LC-ωPBE predicts that H(O) (3-fold site) in orthorhombic CuGeO₃ (space group Pmma) (site fraction 1/18) (remark: not the ground state) has a calculated HOMO-LUMO gap of 5.524 eV, a total spin magnetic moment of the cell of 5 μ_B and a maximum local spin moment of 0.773 μ_B.

M08-HX gives a neutral S vacancy in Pb6S2SeTe3 (space group C2/m) (36-atom cell) a calculated HOMO-LUMO gap of 2.242 eV.

r2SCAN+rVV10 gives La(Sr) in Sr₂RuTlO₆ (strontium ruthenium thallium oxide) (space group C2/m) (site fraction 1/6) (remark: not the ground state) a calculated HOMO-LUMO gap of 0.000 eV.

HSE06 predicts that neutral V(As) (site 1 of 4) in Al₃As₂Sb (space group Pm) (calculated in a cell of 48 atoms) has a calculated HOMO-LUMO gap of 0.163 eV and a maximum local spin moment of 0.114 μ_B.

PBEsol predicts that Mn substituting for Ti in TiS2 (space group I41/amd) (1 in 8) has a calculated HOMO-LUMO gap of 0.000 eV.

HISS+SOC gives S(Se) (site 3 of 4) in Pb₂SnSe₃ (lead tin selenide) (space group P2/m) (site fraction 1/12) (remark: doubtful: the cells may differ in a second way, such as a distortion that only some of them made, so their differences needn't come from the stated change) a calculated HOMO-LUMO gap of 0.147 eV.

HSE06 predicts that a neutral Sn vacancy in Si4Ge3Sn (space group Cmm2) (32-atom cell) has a calculated HOMO-LUMO gap of 0.000 eV.

LDA predicts that neutral Te(Se) (next to 6 Pb) in Pb₃Se₂SnTe₂ (space group R3m) (calculated in a cell of 32 atoms) has a calculated HOMO-LUMO gap of 0.098 eV and a calculated widest band gap in the vicinity of the Fermi level of 0.318 eV.

LDA gives neutral Hᵢ in In₃Ga₃AlSb₇ (indium gallium aluminum antimonide) (space group Cm) (calculated in a cell of 42 atoms) a calculated HOMO-LUMO gap of 0.000 eV.

HSE06 predicts that the Rb-Sn-Bi compound RbSnBi (space group P6₃mc) has a calculated HOMO-LUMO gap of 0.194 eV.

DD-r2SCANH predicts that Ir(Be) in B3 BeTe (site fraction 1/27) has a calculated HOMO-LUMO gap of 1.213 eV, a total spin magnetic moment of the cell of 3 μ_B and a maximum local spin moment of 1.445 μ_B.

PBEsol predicts that neutral Oᵢ in YAgPd₆O₈ (yttrium silver palladium oxide) (space group Pm-3) (calculated in a cell of 32 atoms) has a calculated HOMO-LUMO gap of 0.000 eV.